Formula	Case	Functional	Remark	Result
Bi-doped Si3Ge (P-4m2, 2.08% of Ge sites substituted, 2.5×10²⁰ cm⁻³)	alloy with chemical order, periodic uncharged dopants, r2SCAN-optimized lattice of the undoped material, site-symmetry group -42m	r2SCAN	not checked against measurements	average Bi nearest-neighbor distance 2.632 Å; displacement of the Bi atom from its ideal lattice site 0.00 Å; mean bond distance between the atom to be replaced and its first neighbours in the perfect host crystal 2.396 Å
SiGe (F-43m) with Bi replacing 3.12% of the Si atoms (7.3×10²⁰ cm⁻³)	alloy with chemical order, periodic uncharged dopants, r2SCAN-optimized lattice of the undoped material, site-symmetry group -43m	r2SCAN	not checked against measurements	average Bi nearest-neighbor distance 2.674 Å; displacement of the Bi atom from its ideal lattice site 0.00 Å; mean bond distance between the atom to be replaced and its first neighbours in the perfect host crystal 2.402 Å
InP:Bi (F-43m, [Bi] = 1.2×10²¹ cm⁻³, 6.25% of the P sublattice)	dopants: neutral and periodic, lattice: undoped r2SCAN+rVV10, site symmetry: -43m	r2SCAN	not checked against measurements	average Bi nearest-neighbor distance 2.784 Å; displacement of the Bi atom from its ideal lattice site 0.00 Å; mean bond distance between the atom to be replaced and its first neighbours in the perfect host crystal 2.549 Å
SiGe (F-43m) with Bi replacing 3.12% of the Ge atoms (7.3×10²⁰ cm⁻³)	alloy with chemical order, periodic uncharged dopants, r2SCAN-optimized lattice of the undoped material, site-symmetry group -43m	r2SCAN	not checked against measurements	average Bi nearest-neighbor distance 2.631 Å; displacement of the Bi atom from its ideal lattice site 0.00 Å; mean bond distance between the atom to be replaced and its first neighbours in the perfect host crystal 2.402 Å
Si3Ge (P-4m2) with Bi on 0.694% of the Si sites (2.5×10²⁰ cm⁻³)	ordered alloy, periodic array of neutral dopants, site beside 2 Si and 2 Ge, at the undoped r2SCAN lattice, site symmetry mm2	r2SCAN	not checked against measurements; another form is close in energy, and other methods may prefer it	average Bi nearest-neighbor distance 2.651 Å; shortest Bi nearest-neighbor distance 2.631 Å; maximum nearest-neighbor (NN) distance d_max of Bi 2.671 Å; displacement of the Bi atom from its ideal lattice site 0.01 Å; mean bond distance between the atom to be replaced and its first neighbours in the perfect host crystal 2.379 Å
4H polytype of SiC (P6₃mc) with bismuth substituted for 2.78% of its carbon atoms (1.3×10²¹ dopants per cm³)	periodic array of neutral dopants, site beside 4 Si (hexagonal), at the undoped r2SCAN lattice, site symmetry 3m	r2SCAN	not checked against measurements; another form is close in energy, and other methods may prefer it	average Bi nearest-neighbor distance 2.340 Å; shortest Bi nearest-neighbor distance 2.337 Å; maximum nearest-neighbor (NN) distance d_max of Bi 2.349 Å; displacement of the Bi atom from its ideal lattice site 0.01 Å; total moment μ_tot per dopant 0.42 Bohr magnetons; mean bond distance between the atom to be replaced and its first neighbours in the perfect host crystal 1.886 Å
Bi-doped Si3Ge (P-4m2, 6.25% of Ge sites substituted, 7.5×10²⁰ cm⁻³)	alloy with chemical order, periodic uncharged dopants, r2SCAN-optimized lattice of the undoped material, site-symmetry group -42m	r2SCAN	not checked against measurements	average Bi nearest-neighbor distance 2.632 Å; displacement of the Bi atom from its ideal lattice site 0.00 Å; mean bond distance between the atom to be replaced and its first neighbours in the perfect host crystal 2.396 Å
4H polytype of SiC (P6₃mc) with bismuth substituted for 2.08% of its silicon atoms (1.0×10²¹ dopants per cm³)	periodic array of neutral dopants, site beside 4 C (quasi-cubic), at the undoped r2SCAN lattice, site symmetry 3m	r2SCAN	not checked against measurements; another form is close in energy, and other methods may prefer it	average Bi nearest-neighbor distance 2.194 Å; shortest Bi nearest-neighbor distance 2.191 Å; maximum nearest-neighbor (NN) distance d_max of Bi 2.202 Å; displacement of the Bi atom from its ideal lattice site 0.02 Å; total moment μ_tot per dopant 0.23 Bohr magnetons; mean bond distance between the atom to be replaced and its first neighbours in the perfect host crystal 1.885 Å